LAK gives substitutional N_O in a TiN(111)/o-Hf0.5Zr0.5O2/TiN(111) stack (site coordinated to 2 Hf and 3 Ti, 1.4 Å from the electrode's surface plane at interface 2, 6.3×10¹³ cm⁻²) (remark: one site in one model) a Bader electron transfer from the defect to the electrode of -0.24 and a Bader charge of the N atom of -1.90 e.
DD-PBE0 on HSE06 geometries gives N_O-H_i in monoclinic ZrO2 (space group P2_1/c) (charge +1, spin 1/2, on the O site with 3 Zr at a mean 2.09 Å, about C1 symmetry, nucleus: O with 3 Zr at 2.05 to 2.20 Å, 2.64 Å from the atom with the most spin) (remark: this charge is never the stable one; the sign means little, as η is near 1) a ¹⁷O quadrupole coupling constant of -1.35 MHz.
HISS predicts that H_O (one H on an O site) in amorphous In-Ga-Zn oxide with In:Ga:Zn = 4:2:3 (remark: a learned potential made the glass; not checked against measurements; leaves out levels buried in the valence band; some of its traps are shallow in r2SCAN, and may ionise in a larger cell) has a SD over sites of the filled KS defect level, q = -1 of 0.39 eV.
PBE0-D3(BJ)/SMD//B3LYP-D4 predicts that the reaction between Si(OH)2(CH3)(NHSiH3) and H3PO4 in aqueous solution giving Si(OH)2(CH3)(OP(O)(OH)2) and SiH3(NH2) (1 M undissociated species in pure water, implicit solvent only) (remark: checked against only a few measurements) has a ΔG_rxn at 25 °C of -35.6 kJ mol⁻¹.
rev-vdW-DF2//r2SCAN+rVV10 predicts that the reaction O-H* + Zr(NMe2)4 → O-Zr(NMe2)3* + HNMe2 (Zr(NMe2)4 = tetrakis(dimethylamido)zirconium) at a full inhibitor layer of acetic acid (bound by AcOH + OH* → C2H3O2* + H2O; 3.4 per nm²) on amorphous SiO2 with 4.1 OH per 100 Å² of surface (A = 1.45 nm² per cell) (remark: not checked against measurements; one patch of a glass that a learned potential made; the slab has a lower form) has an energy of the adsorbed products relative to the separated reactants of -1.04 eV and a reaction energy to the fully separated products, referenced to the separated reactants of -0.89 eV.
ωB97M-V//ωB97X-D3(BJ) gives the gas-phase dissociative ionization e⁻ + GeN → Ge⁺ + N + 2 e⁻ (parent molecule: germanium mononitride) (remark: not checked against measurements) a thermodynamic energy threshold E_thr at 0 K of 11.12 eV.
optB88-vdW//rev-vdW-DF2 gives Al(N(CH3)2)Cl2 adsorbed on Al-terminated θ-CuAl2(001) (remark: the same calculation in rev-vdW-DF2 missed its lab check) an E_ads (negative if bound) of -2.37 eV and a formation energy with Al(s), CH4(g), NH3(g), HCl(g) and H2(g) as reference species of -3.21 eV.
LC-ωPBE-D3(BJ)/SMD//B3LYP-D4 predicts that the aqueous cleavage of the Si-N bond of SiF3-NHSiH3 (a cluster model of silicon nitride) by NH2OH (by its O) (3 further explicit waters, etchant at 1 mol/L, an alternative to the lowest path found, associative path) (remark: this method missed its lab check; rough, as a constrained structure stands in for a saddle; ωB97M-V's Si-N barriers are far below those from measured etch rates) has an effective activation Gibbs energy at 25 °C (maximum rise above the lowest preceding minimum, reactants included) of 45.0 kJ mol⁻¹.
harmonic transition-state theory on optB88-vdW//rev-vdW-DF2 gives *CH3CHCH2 → *CH3CHCH + *H on Mo3Si(110) (Si-terminated) (remark: the same calculation in rev-vdW-DF2 missed its lab check on barriers) a decadic logarithm of the forward rate coefficient in s⁻¹ at 200 °C of 6.3, a decadic logarithm of the forward rate coefficient in s⁻¹ at 300 °C of 7.4, a decadic logarithm of the forward rate coefficient in s⁻¹ at 400 °C of 8.2, a log10 of the reverse rate coefficient in s⁻¹ per surface site at 300 °C, for unit coverages of the reacting species of 7.8 and a log10 of the reactive sticking probability at 300 °C of -4.2.
scalar-relativistic PBE0 predicts that the Ca–Ti pair (neutral atoms, isolated) (collision: head-on, energy: CM frame, electronic state: lowest found) (remark: not checked against measurements) has a minimum approach distance at an energy of 1 eV of 2.074 angstrom, a minimum approach distance at an energy of 3 eV of 1.801 angstrom, a minimum approach distance at an energy of 10 eV of 1.505 angstrom, a minimum approach distance at an energy of 30 eV of 1.238 angstrom, a minimum approach distance at an energy of 100 eV of 0.943 angstrom and a minimum approach distance at an energy of 300 eV of 0.711 angstrom.
PBE0-D3(BJ)/SMD//B3LYP-D4 gives Si–N bond cleavage in the silicon oxynitride cluster model Si(OSiH3)3-NHSiH3 by HF together with H3O⁺ in aqueous solution (3 more waters included explicitly, 1 mol dm⁻³ etchant with its components already associated, proceeds associatively) (remark: this method missed its lab check; the change with temperature is unreliable; ωB97M-V's Si-N barriers are far below those from measured etch rates) a common logarithm of the transition-state theory (TST) rate per bond per second with 1 molar pre-associated etchant at 80 °C of 4.9.
a collision-limit estimate on ωB97M-V//PBE0-D3(BJ) predicts that the gas-phase reaction Zn(dmae)2 → Zn(dmae) + dmae (dmae: 2-dimethylaminoethoxo) (remark: not checked against measurements; unsure, as CCSD(T) disagrees) has a log10 of the upper limit to the high-pressure-limit rate constant (s⁻¹) at 200 °C of -24.0, a log10 of the upper limit to the high-pressure-limit rate constant (s⁻¹) at 300 °C of -16.1 and a log10 of the upper limit to the high-pressure-limit rate constant (s⁻¹) at 400 °C of -10.5.
PBEsol ΔSCF on r2SCAN+rVV10 geometries gives a surface Rh atom (bonded to 9 Rh, and to Br of the adsorbate; level with the adsorbate-free surface's top heavy atom; one of 3 alike) beside adsorbed atomic Br on adsorbate-free Rh (111) facet (at a coverage of 1.01/nm²) a Rh 3d5/2 core-level binding energy (CLBE, Fermi-level reference, aligned to one measured peak) of 306.88 eV and a Rh 3d5/2 BE shift from the substrate signal of -0.34 eV.
r2SCAN + transition-state theory with a kT/h prefactor predicts that a Ge dangling bond with three Ge back-bonds in the near-interface region of Ge(001) covered by GeO2 (1.5 Å into the Ge from interface 2, total charge 0, reaction: Ge-H → bare Ge + H in a nearby bond) (remark: one path at one site in one model; may include a change elsewhere in the stack; more than one step, with one saddle converged; not checked against measurements) has a lg(kf/s⁻¹), ZPE-corrected, at 125 °C of -7.3 and a lg(kf/s⁻¹), ZPE-corrected, at 400 °C of 1.2.
r2SCAN+rVV10//rev-vdW-DF2 predicts that the CH3NH2/Co(0001) adsorption system (remark: the same calculation in rev-vdW-DF2 missed its lab check) has an E_ads (negative if bound) of -1.17 eV and a formation energy (gas-phase references: CH4, NH3, H2) of -0.02 eV.
scalar-relativistic ωB97M-V gives the Cu–In pair (neutral atoms, isolated) (collision: head-on, energy: CM frame, electronic state: lowest found) (remark: not checked against measurements) a minimum approach distance at an energy of 1 eV of 1.896 angstrom, a minimum approach distance at an energy of 3 eV of 1.789 angstrom, a minimum approach distance at an energy of 10 eV of 1.593 angstrom, a minimum approach distance at an energy of 30 eV of 1.365 angstrom, a minimum approach distance at an energy of 100 eV of 1.103 angstrom and a minimum approach distance at an energy of 300 eV of 0.861 angstrom.